First-principles data

| Compound | Symmetry | System | Method | Remark | Result |
|---|---|---|---|---|---|
| a-In–Ga–Zn–O with cation ratio In:Ga:Zn = 2:3:1 | - | O atom (of a hydroxyl; neighbours In at 2.22 Å (which has 6 O), In at 2.23 Å (6 O), In at 2.27 Å (6 O); H at 0.989 Å; 0.99 Å from the defect) at interstitial H (charge -1; as a hydroxyl; nearest metals In at 2.6 Å, In at 2.7 Å, In at 2.7 Å, In at 2.8 Å and In at 2.9 Å) | HSE06 ΔSCF on r²SCAN geometries | a learned potential made the glass; it may ionize in a larger cell; metals trap two of the electrons, and in HSE06 such forms are almost never as stable as charge +1; includes a lasting rearrangement of the glass; without the cell's charged background, about 0.2 eV higher per unit of positive charge | core-level O 1s binding-energy shift (relative to its element's mean in the defect-free film) 0.60 eV |
| gallium zinc oxide (amorphous, 1 Ga per 1 Zn) | - | Zn atom (bonded to 4 O; 3.83 Å from the defect) at an O vacancy holding one H (charge +1; as H on metal; the missing O was bonded to 2 Ga and 1 Zn; nearest metals Ga at 1.8 Å, Zn at 2.0 Å, Ga at 2.8 Å, Ga at 3.5 Å and Ga at 3.6 Å) | LAK on r²SCAN geometries | such values missed their lab check; a learned potential made the glass | quadrupole coupling C_Q of ⁶⁷Zn 15.9 MHz |
| dissociation of adsorbed CH3OH into adsorbed CH3O and adsorbed H on the Si-terminated (021) surface of ZrSi2 (c < a < b setting) | - | - | harmonic transition-state theory on optB88-vdW//rev-vdW-DF2 | the same calculation in rev-vdW-DF2 missed its lab check on barriers | log10 of the forward rate constant in s⁻¹ (200 °C) 10.9; log10 of the forward rate constant in s⁻¹ (300 °C) 11.3; log10 of the forward rate constant in s⁻¹ (400 °C) 11.5; log10 of the backward rate constant in s⁻¹ (300 °C, per site at unit coverages) -2.4; log10 of the reaction probability per collision from the gas (300 °C) 0.0 |
| Al3Nb | I4/mmm, no. 139 | S bound to the Nb vacancy, S adjacent to 8 Al, relative to the defect-free crystal and gas-phase S2, pure Nb as reservoir for the removed Nb | r²SCAN+rVV10 on rescaled r²SCAN geometries | not checked against measurements | solution energy (without zero-point energy) 1.69 eV; solution energy (with zero-point energy from r2SCAN) 1.71 eV |